Ti2AgAu5 (Cmmm)
functional: HSE
remark: doubtful: the cell and its end members may not have kept one structure
mixing energy relative to TiAu3 and TiAg3 in the I4/mmm structure: -24.60 meV/atom

Ti2Ag5Au (Cmmm)
functional: SevenNet-l3i5 (machine-learned potential)
remark: doubtful: the cell and its end members may not have kept one structure
mixing energy relative to TiAu3 and TiAg3 in the I4/mmm structure: -0.611 meV/atom